LaGaO3 (Pm-3m); r2SCAN meta-GGA; formation energy per atom -2.9 eV atom⁻¹